Computed values

When Be2ZnP2 [P-4m2] is calculated with r2SCAN meta-GGA, the bulk modulus B<sub>0</sub> is 90 GPa.
We ran r2SCAN meta-GGA on BaNiC [P4322] and found that its mass density is 4.93 g cm⁻³, its E<sub>compound</sub> − E<sub>competing</sub> phases is -8 meV atom⁻¹, its cohesive energy per atom is 4.90 eV per atom and its density of states at the Fermi level is 0.44 per eV per atom.
When Zr<sub>3</sub>Be<sub>3</sub>Si<sub>2</sub>B [Fdd2, #43] is calculated with r2SCAN meta-GGA, the mean atomic volume is 14 Å³/atom.
We ran r2SCAN+rVV10 on CoBr<sub>2</sub> [Pnnm, #58] and found that its mass density is 5.22 g cm⁻³, its E<sub>compound</sub> − E<sub>competing</sub> phases is 55 meV atom⁻¹ and its cohesive energy per atom is 3.20 eV per atom. Experimentally, CoBr2 (P-3m1) has a cohesive energy of 3.1 eV per atom. Experimentally, CoBr2 (hexagonal, P-3m1) has a density of 4.91 g/cm³ (298 K).
We ran r2SCAN meta-GGA on ScVWO7 [P21/c] and found that its mass density is 5.11 g cm⁻³, its E<sub>compound</sub> − E<sub>competing</sub> phases is 30 meV atom⁻¹ and its cohesive energy per atom is 6.43 eV per atom.
When La2CuMnPO2Te [P4/nmm] is calculated with r2SCAN meta-GGA, the maximum local magnetic moment is 3.77 μB, the volume magnetization μ<sub>0M</sub> is 0.00 T and the FM stabilisation energy against the most favourable competing order is -530 meV per magnetic atom.
When CoCO<sub>3</sub>F [P2/m, #10] is calculated with r2SCAN+U+rVV10 (remark: the magnetic order is undecided), the maximum local magnetic moment is 2.65 μB, the volume magnetization μ<sub>0M</sub> is 0.44 T and the FM stabilisation energy against the most favourable competing order is 0.0 meV per magnetic atom.
When Y3BiO6 [R-3] is calculated with r2SCAN+rVV10, the E<sub>f</sub> is -3.2 eV per atom.
When marcasite-type RuP2 [Pnnm] is calculated with r2SCAN+rVV10, the E<sub>f</sub> is -0.7 eV per atom.
We ran r2SCAN meta-GGA on Ca<sub>2</sub>Ga(CN<sub>2</sub>)<sub>2</sub>N [Pmn2<sub>1</sub>, #31] and found that its mass density is 3.08 g cm⁻³, its E<sub>compound</sub> − E<sub>competing</sub> phases is 115 meV atom⁻¹ and its cohesive energy per atom is 5.45 eV per atom.
We ran AFQMC on cohesion (with the RPA's size correction) on monoclinic GaAlO3 [C2/m] and found that its E<sub>coh</sub> (AFQMC) is 5.70 eV per atom and its correlation share of E<sub>coh</sub> is 33 %.
When SrCr<sub>3</sub>Ga<sub>5</sub> [P4/nmm, #129] is calculated with r2SCAN meta-GGA, the E<sub>f</sub> is -0.3 eV per atom.